DFT results

AsF3 in Pna21 by r²SCAN+rVV10 -> pressure derivative of the band gap -97.0 meV/GPa, theoretical bandgap volume deformation potential α$_{V}$ 1.49 eV, theoretical rate of change of the minimum vertical gap with the natural logarithm of volume 1.17 eV, bulk modulus B 15.4 GPa
Sr3CdIrO6 in R-3c by r2SCAN -> magnetization M 0.09 μB per atom
tetragonal CaHfRh$_{4}$Si$_{4}$ in #123 by r2SCAN -> smallest silicon–silicon separation d$_{min}$ 2.31 Å, distance between the nearest rhodium and silicon atoms 2.36 Å, distance between the nearest hafnium and silicon atoms 3.05 Å, distance between the nearest calcium and silicon atoms 3.09 Å
Mn2Co6C in Fm-3m by r2SCAN -> R(450 nm) 60 %, R(550 nm) 52 %, R(633 nm) 50 %, R(650 nm) 50 %
tetragonal LiSrMgAu$_{2}$ in #119 by r2SCAN -> average Li Bader charge 0.86 e, average Sr Bader charge 1.41 e, average Mg Bader charge 1.42 e, average Au Bader charge -1.84 e
tetragonal LaPd$_{2}$Ga$_{2}$ in #129 by r2SCAN -> σ$_{abs}$/V for a small spherical nanoparticle in water at λ = 400–700 nm 29 μm²/μm³, σ$_{abs}$/V for a small spherical nanoparticle in water at λ = 700–1350 nm 4.8 μm²/μm³
TaRhIrPt in Pmmm by r2SCAN -> occupation n_5d per Ta atom 3.8, occupied Ta 5d band centre relative to E$_{F}$ -4.00 eV, occupation n_4d per Rh atom 8.2, occupied Rh 4d band centre relative to E$_{F}$ -3.29 eV, occupation n_5d per Ir atom 7.9, occupied Ir 5d band centre relative to E$_{F}$ -3.55 eV
Rb2Pb2Ge2O7 in P-3m1 by r2SCAN -> m$_{n}$* parallel to the (001) plane 0.49 m0, c-axis electron effective mass 1.3 m0